Simulation summary

* amorphous indium gallium oxide with an atomic In:Ga ratio of 1:2, In atom (bonded to 5 O and 1 H; to 6 O without the defect; 2.09 Å from the defect) at interstitial H (charge -1; as H on metal; nearest metals Ga at 1.8 Å, In at 2.1 Å, In at 2.4 Å, In at 3.3 Å and Ga at 3.5 Å): DFT-r2SCAN (remark: not checked against measurements; a learned potential made the glass; usually not the lowest form at this charge; includes a lasting rearrangement of the glass; without the cell's charged background, about 0.2 eV higher per unit of positive charge; with the core hole its sign may differ) initial-state indium 1s core-electron binding energy minus its mean value in the film without defects -0.09 eV, initial-state In 1s core-level binding energy shift relative to the same atom in the defect-free structure -0.05 eV
* amorphous mixed oxide of indium, gallium and zinc in the atomic proportions 5:1:3, In atom (bonded to 5 O; 3.26 Å from the defect) at interstitial H (charge +1; as a hydroxyl; nearest metals Zn at 2.3 Å, Zn at 2.4 Å, Zn at 2.6 Å, In at 2.8 Å and Zn at 3.0 Å): DFT-r2SCAN (remark: not checked against measurements; a learned potential made the glass; without the cell's charged background, about 0.2 eV higher per unit of positive charge; with the core hole its sign may differ) initial-state indium 1s core-electron binding energy minus its mean value in the film without defects -0.17 eV, initial-state In 1s core-level binding energy shift relative to the same atom in the defect-free structure 0.13 eV
* In2O3 in the amorphous state, In atom (bonded to 5 O; 2.33 Å from the defect) at an O vacancy with one H 3.3 Å away (charge -1; as H on metal; the missing O was bonded to 3 In; the metals nearest to the vacant site are In at 1.4 Å, In at 1.9 Å, In at 2.3 Å, In at 3.1 Å and In at 3.8 Å): DFT-r2SCAN (remark: not checked against measurements; a learned potential made the glass; metals trap two of the electrons, and in HSE06 such forms are almost never as stable as charge +1; without the cell's charged background, about 0.2 eV higher per unit of positive charge; with the core hole its sign may differ) initial-state indium 1s core-electron binding energy minus its mean value in the film without defects -0.14 eV, initial-state In 1s core-level binding energy shift relative to the same atom in the defect-free structure 0.02 eV
* amorphous indium gallium oxide with an atomic In:Ga ratio of 1:1, In atom (bonded to 5 O; 3.73 Å from the defect) at an O vacancy with one H 2.1 Å away (charge -1; as H on metal; the missing O was bonded to 2 In and 1 Ga; the metals nearest to the vacant site are Ga at 1.6 Å, In at 2.0 Å, In at 2.2 Å, In at 3.7 Å and Ga at 3.7 Å): DFT-r2SCAN (remark: not checked against measurements; a learned potential made the glass; it may ionize in a larger cell; metals trap two of the electrons, and in HSE06 such forms are almost never as stable as charge +1; without the cell's charged background, about 0.2 eV higher per unit of positive charge; with the core hole its sign may differ) initial-state indium 1s core-electron binding energy minus its mean value in the film without defects 0.07 eV, initial-state In 1s core-level binding energy shift relative to the same atom in the defect-free structure 0.10 eV
* amorphous indium zinc oxide with an atomic In:Zn ratio of 5:1, In atom (bonded to 5 O and 1 H; to 6 O without the defect; 2.05 Å from the defect) at an O vacancy holding two H (charge 0; as two H on metals; the missing O was bonded to 3 In; nearest metals In at 2.0 Å, In at 2.1 Å, In at 2.2 Å, In at 3.3 Å and Zn at 3.3 Å): DFT-r2SCAN (remark: not checked against measurements; a learned potential made the glass; with the core hole its sign may differ) initial-state indium 1s core-electron binding energy minus its mean value in the film without defects 0.01 eV, initial-state In 1s core-level binding energy shift relative to the same atom in the defect-free structure 0.66 eV
* amorphous mixed oxide of indium, gallium and zinc in the atomic proportions 1:4:1, In atom (bonded to 5 O; 3.77 Å from the defect) at interstitial H (charge -1; as H on metal; nearest metals Ga at 1.6 Å, Ga at 1.6 Å, Ga at 2.5 Å, Ga at 3.1 Å and Ga at 3.3 Å): DFT-r2SCAN (remark: not checked against measurements; a learned potential made the glass; usually not the lowest form at this charge; includes a lasting rearrangement of the glass; without the cell's charged background, about 0.2 eV higher per unit of positive charge; with the core hole its sign may differ) initial-state indium 1s core-electron binding energy minus its mean value in the film without defects -0.40 eV, initial-state In 1s core-level binding energy shift relative to the same atom in the defect-free structure -0.07 eV
* amorphous indium zinc oxide with an atomic In:Zn ratio of 1:2, In atom (bonded to 6 O; 2.83 Å from the defect) at interstitial H (charge -1; as a hydroxyl; nearest metals Zn at 2.3 Å, Zn at 2.5 Å, In at 2.6 Å, In at 2.6 Å and In at 2.8 Å): DFT-r2SCAN (remark: not checked against measurements; a learned potential made the glass; it may ionize in a larger cell; metals trap two of the electrons, and in HSE06 such forms are almost never as stable as charge +1; includes a lasting rearrangement of the glass; without the cell's charged background, about 0.2 eV higher per unit of positive charge; with the core hole its sign may differ) initial-state indium 1s core-electron binding energy minus its mean value in the film without defects 0.05 eV, initial-state In 1s core-level binding energy shift relative to the same atom in the defect-free structure 0.24 eV
* amorphous In-Zn oxide (In:Zn = 1:1), In atom (bonded to 6 O; 3.56 Å from the defect) at an O vacancy (charge +2; the missing O was bonded to 2 In and 2 Zn; nearest metals Zn at 2.1 Å, In at 2.3 Å, Zn at 2.5 Å, In at 3.0 Å and In at 3.6 Å): DFT-r2SCAN (remark: not checked against measurements; a learned potential made the glass; includes a lasting rearrangement of the glass; without the cell's charged background, about 0.2 eV higher per unit of positive charge; with the core hole its sign may differ) initial-state indium 1s core-electron binding energy minus its mean value in the film without defects 0.16 eV, initial-state In 1s core-level binding energy shift relative to the same atom in the defect-free structure 0.27 eV
* amorphous mixed oxide of indium, gallium and zinc in the atomic proportions 3:2:1, In atom (bonded to 6 O; 2.74 Å from the defect) at interstitial H (charge -1; as a hydroxyl; nearest metals In at 2.6 Å, In at 2.6 Å, Ga at 2.7 Å, In at 2.7 Å and Ga at 3.0 Å): DFT-r2SCAN (remark: not checked against measurements; a learned potential made the glass; it may ionize in a larger cell; metals trap two of the electrons, and in HSE06 such forms are almost never as stable as charge +1; without the cell's charged background, about 0.2 eV higher per unit of positive charge; with the core hole its sign may differ) initial-state indium 1s core-electron binding energy minus its mean value in the film without defects 0.13 eV, initial-state In 1s core-level binding energy shift relative to the same atom in the defect-free structure 0.08 eV
* amorphous indium zinc oxide with an atomic In:Zn ratio of 2:1, In atom (bonded to 5 O; to 6 O without the defect; 2.59 Å from the defect) at an O vacancy holding two H (charge +2; as one H on metal and a hydroxyl; the missing O was bonded to 2 In and 2 Zn; nearest metals Zn at 2.2 Å, In at 2.2 Å, Zn at 2.3 Å, In at 2.6 Å and In at 2.9 Å): DFT-r2SCAN (remark: not checked against measurements; a learned potential made the glass; includes a lasting rearrangement of the glass; without the cell's charged background, about 0.2 eV higher per unit of positive charge; with the core hole its sign may differ) initial-state indium 1s core-electron binding energy minus its mean value in the film without defects 0.09 eV, initial-state In 1s core-level binding energy shift relative to the same atom in the defect-free structure 0.25 eV
* amorphous mixed oxide of indium, gallium and zinc in the atomic proportions 4:1:1, In atom (neighbours O at 2.08, 2.08, 2.12, 2.13 and 2.34 Å; nearest metal In at 2.94 Å; 2.32 Å from the defect) at an O vacancy (charge +2; the missing O was bonded to 3 In; nearest metals In at 2.3 Å, In at 2.4 Å, In at 2.8 Å, In at 3.6 Å and In at 3.6 Å): DFT-r2SCAN (remark: not checked against measurements; a learned potential made the glass; includes a lasting rearrangement of the glass; without the cell's charged background, about 0.2 eV higher per unit of positive charge; with the core hole its sign may differ) initial-state indium 1s core-electron binding energy minus its mean value in the film without defects 0.61 eV, initial-state In 1s core-level binding energy shift relative to the same atom in the defect-free structure 0.71 eV
* amorphous indium gallium oxide with an atomic In:Ga ratio of 3:1, In atom (bonded to 6 O; 2.68 Å from the defect) at interstitial H (charge -1; as a hydroxyl; nearest metals In at 2.6 Å, In at 2.6 Å, In at 2.7 Å, In at 2.7 Å and In at 3.1 Å): DFT-r2SCAN (remark: not checked against measurements; a learned potential made the glass; metals trap two of the electrons, and in HSE06 such forms are almost never as stable as charge +1; includes a lasting rearrangement of the glass; without the cell's charged background, about 0.2 eV higher per unit of positive charge; with the core hole its sign may differ) initial-state indium 1s core-electron binding energy minus its mean value in the film without defects -0.14 eV, initial-state In 1s core-level binding energy shift relative to the same atom in the defect-free structure 0.05 eV
* amorphous mixed oxide of indium, gallium and zinc in the atomic proportions 10:1:1, In atom (bonded to 5 O; 3.70 Å from the defect) at an O vacancy holding one H (charge +1; as H on metal; the missing O was bonded to 3 In and 1 Ga; nearest metals Ga at 1.9 Å, In at 2.3 Å, In at 2.5 Å, In at 2.8 Å and In at 3.5 Å): DFT-r2SCAN (remark: not checked against measurements; a learned potential made the glass; without the cell's charged background, about 0.2 eV higher per unit of positive charge; with the core hole its sign may differ) initial-state indium 1s core-electron binding energy minus its mean value in the film without defects 0.03 eV, initial-state In 1s core-level binding energy shift relative to the same atom in the defect-free structure 0.07 eV
* amorphous indium zinc oxide with an atomic In:Zn ratio of 1:3, In atom (bonded to 6 O; to 5 O without the defect; 3.42 Å from the defect) at an O vacancy holding two H (charge +2; as one H on metal and a hydroxyl; the missing O was bonded to 4 Zn; nearest metals Zn at 1.9 Å, Zn at 1.9 Å, Zn at 2.1 Å, Zn at 3.2 Å and Zn at 3.4 Å): DFT-r2SCAN (remark: not checked against measurements; a learned potential made the glass; without the cell's charged background, about 0.2 eV higher per unit of positive charge; with the core hole its sign may differ) initial-state indium 1s core-electron binding energy minus its mean value in the film without defects 0.24 eV, initial-state In 1s core-level binding energy shift relative to the same atom in the defect-free structure -0.05 eV
* amorphous mixed oxide of indium, gallium and zinc in the atomic proportions 3:1:1, In atom (neighbours O at 1.99, 2.06, 2.18, 2.29 and 2.61 Å; nearest metal In at 3.16 Å; 2.46 Å from the defect) at an O vacancy (charge +2; the missing O was bonded to 3 In; nearest metals In at 2.2 Å, In at 2.5 Å, In at 3.1 Å, Ga at 3.5 Å and In at 3.5 Å): DFT-r2SCAN (remark: not checked against measurements; a learned potential made the glass; without the cell's charged background, about 0.2 eV higher per unit of positive charge; with the core hole its sign may differ) initial-state indium 1s core-electron binding energy minus its mean value in the film without defects 0.91 eV, initial-state In 1s core-level binding energy shift relative to the same atom in the defect-free structure 0.94 eV
* a-InGaZnO4 (cooling rate 270 K/ps), In atom (bonded to 6 O; 3.38 Å from the defect) at interstitial H (charge +1; as a hydroxyl; nearest metals Ga at 2.4 Å, Zn at 2.5 Å, Ga at 3.2 Å, Ga at 3.3 Å and In at 3.4 Å): DFT-r2SCAN (remark: not checked against measurements; a learned potential made the glass; without the cell's charged background, about 0.2 eV higher per unit of positive charge; with the core hole its sign may differ) initial-state indium 1s core-electron binding energy minus its mean value in the film without defects -0.07 eV, initial-state In 1s core-level binding energy shift relative to the same atom in the defect-free structure 0.02 eV